Computed values

Formula  Space group  Case  Functional  Remark  Result  measured
gamma-TiCu  -  Sn substituting for Cu, 1 out of 16  BEEF-vdW  -  density of states within about 0.4 eV of the Fermi level 0.586 states/eV per atom  -
CaInVF<sub>6</sub>  No. 149  neutral Ca interstitial, supercell of 27 atoms  DFT-r2SCAN  -  calculated gap between filled and empty levels 0.000 eV  -
AgSn<sub>5</sub>(010) surface  No. 65  22.0 Å thick layer  MS-B86bl  doubtful  density of states within about 0.2 eV of the Fermi level 0.443 states/eV per atom  -
Ta<sub>4</sub>AuC<sub>2</sub>As  No. 187  -  DFT-PBEsol  -  density of states within about 0.4 eV of the Fermi level 0.368 states/eV per atom  -
SnPtS<sub>3</sub>Te  No. 156  neutral Te-site vacancy, supercell of 24 atoms  v2-sregTM  -  density of states within about 0.4 eV of the Fermi level 0.308 states/eV per atom  -
ordered Sn<sub>0.5</sub>Ge<sub>0.5</sub>HfBr<sub>6</sub>  No. 12  -  sX-LDA  -  calculated band gap 2.7 eV  -
rhombohedral barium bismuth oxide  No. 148  Zr substituting for Ba, 1 out of 8  DFT-HSE06  -  calculated widest gap near the Fermi level 0.675 eV; calculated gap between filled and empty levels 0.000 eV  -
InGa<sub>5</sub>As<sub>3</sub>Sb<sub>3</sub>  No. 25  neutral Sb-site vacancy (site 1 of 3), relative to the pure elements, supercell of 24 atoms  DFT-PBEsol  -  formation energy 1.6 eV  -
ordered K<sub>0.5</sub>Rb<sub>0.5</sub>CaAs  No. 99  -  r²SCAN-L  -  calculated band gap 1.6 eV  -
MnFe2Pt2Ni5  P4/mmm  -  DFT-r2SCAN  -  density of states within about 0.4 eV of the Fermi level 0.904 states/eV per atom; spin polarisation near the Fermi level -55.32 %; largest spin moment on one atom 3.775 μB  -
ZrV<sub>2</sub>WC<sub>2</sub>  No. 51  -  MACE-MPA-0 (machine-learned potential)  -  volume 13 Å³/atom  -
Ir<sub>3</sub>Si<sub>2</sub>  No. 164  -  PET-OMat-S (machine-learned potential)  -  lowest optical phonon at the zone centre (negative if imaginary) 136.5 cm⁻¹  -
HCuOF  No. 14  neutral O-site vacancy, supercell of 32 atoms  DFT-HSE06  -  calculated widest gap near the Fermi level 1.879 eV; calculated gap between filled and empty levels 1.879 eV; net spin moment of the cell 0.000 μB; largest spin moment on one atom 0.798 μB  -
HfZr4Se7Te3  P3m1  -  optB88-vdW  doubtful: it includes the strain energy of another functional's geometry  formation energy -1.3 eV/atom  -
FeSi-type cobalt monosilicide  -  In substituting for Co, 1 out of 16  SOGGA11  -  substitution energy 4.4 eV  -
ZrSn2S2Se4  Cm  sheet, 2 layers  PET-MAD-S 1.6+D3(BJ) (machine-learned potential)  -  cleavage energy 0.3 J/m2  -
CaCu<sub>6</sub>O<sub>8</sub>  No. 225  neutral O-site vacancy, supercell of 30 atoms  DFT-HSE06  -  density of states within about 0.4 eV of the Fermi level 0.309 states/eV per atom  -
praseodymium oxysulphide (Pr<sub>2</sub>O<sub>2</sub>S)  No. 164  -  HISS  -  largest spin moment on one atom 1.894 μB  -
half-Heusler VRuSb  F-43m  (110) surface, 10.6 Å film  HISS  doubtful: it includes the strain energy of another functional's geometry  surface energy 1.9 J/m2  -
Fe<sub>5</sub>Si  No. 123  As substituting for Si, 1 out of 4  DFT-r2SCAN  doubtful: it includes the strain energy of another functional's geometry  substitution energy 1.1 eV  -
CuInO<sub>3</sub>  No. 160  -  DFT-PBEsol  -  density of states within about 0.2 eV of the Fermi level 0.408 states/eV per atom  -
MgGeP2  I-42d  F substituting for P, 1 in 20  DFT-HSE06  -  calculated widest gap near the Fermi level 1.428 eV; calculated gap between filled and empty levels 1.428 eV  undoped MgGeP2 (sphalerite, F-43m): band gap = 2.0 eV
CoNi<sub>7</sub>  No. 187  neutral Ni-site vacancy (site 2 of 3), 24-atom cell, Ni-rich growth conditions  DFT-r2SCAN  -  formation energy 1.4 eV  -
Cu2ZnSiO4  C2/m  F substituting for O (4-fold site), 1 in 16  r²SCAN+rVV10  -  substitution energy 1.0 eV  -